Calculated properties

SrPdZn (No. 62) by r2SCAN+D3(BJ) → mean density of states in a window of roughly ±0.4 eV centred on EF 0.388 states/eV per atom
SrRh4Si3 (No. 123), neutral vacancy on the Si sublattice (8-fold site), 32-atom cell by HSE06 → mean density of states in a window of roughly ±0.4 eV centred on EF 0.299 states/eV per atom
PdCu4 (C2/m), Ni substituting for Pd, 1 in 6 by r2SCAN+rVV10 → mean density of states in a window of roughly ±0.4 eV centred on EF 0.331 states/eV per atom
HfTiVSe6, neutral vacancy on the Se sublattice (next to 1 Hf and 2 Ti) in a sheet, 27-atom cell by PBEsol → mean density of states in a window of roughly ±0.4 eV centred on EF 0.441 states/eV per atom, spin polarisation near the Fermi level 31.09 %, net magnetic moment of the simulation cell (spin only) 4.734 μB, highest spin moment of any atom 1.275 μB
NbMoO5 (P4/nmm), N substituting for O (next to 1 Nb), 1 in 20 by AM05 → mean density of states in a window of roughly ±0.4 eV centred on EF 0.263 states/eV per atom
YScAgIn (No. 216) by r2SCAN → mean density of states in a window of roughly ±0.4 eV centred on EF 0.734 states/eV per atom
Hf5Pt3 (P63/mcm), neutral Hf-on-Pt antisite, 32-atom cell by MS-PBEl → mean density of states in a window of roughly ±0.4 eV centred on EF 0.854 states/eV per atom
Pd6Pt2Zn3Cd (I4mm) by r2SCAN → mean density of states in a window of roughly ±0.4 eV centred on EF 0.619 states/eV per atom, Voigt–Reuss–Hill shear modulus 59.28 GPa, polycrystalline Young's modulus (Hill) 159.6 GPa, polycrystalline Poisson's ratio ν (Hill average) 0.346, aggregate compressional wave velocity VP 4.488 km s⁻¹, polycrystalline transverse sound velocity 2.176 km s⁻¹
MgPt2Si2 (No. 12), neutral C interstitial, 30-atom cell by HSE06 → mean density of states in a window of roughly ±0.4 eV centred on EF 0.208 states/eV per atom
Zr6PtPd (Pm-3), neutral Pd-on-Zr antisite, 32-atom cell by PBEsol → mean density of states in a window of roughly ±0.4 eV centred on EF 1.047 states/eV per atom
Rh5Ge2Si (Pbam) by vdW-DF2 → mean density of states in a window of roughly ±0.4 eV centred on EF 0.515 states/eV per atom
ScCoAl5 (P4/mmm), neutral Al vacancy (12-fold site), 28-atom cell by PBEsol → mean density of states in a window of roughly ±0.4 eV centred on EF 0.387 states/eV per atom
IrAl3 (No. 194), In-on-Al substitution (3-fold site), 1.85% In by PBEsol (remark: doubtful: the cells may differ in a second way, such as a distortion that only some of them made, so their differences needn't come from the stated change) → mean density of states in a window of roughly ±0.4 eV centred on EF 0.221 states/eV per atom
Sr5Ag3 (No. 69) by HSE06 → mean density of states in a window of roughly ±0.4 eV centred on EF 0.593 states/eV per atom
Sc5SiS5 (No. 12), Y-on-Sc substitution (site 1 of 3), 1 in 20 by HSE06 → mean density of states in a window of roughly ±0.4 eV centred on EF 0.184 states/eV per atom
MgLaRhSi2 (I-4m2), Zn substituting for Si, 1 in 10 by r2SCAN → mean density of states in a window of roughly ±0.4 eV centred on EF 0.548 states/eV per atom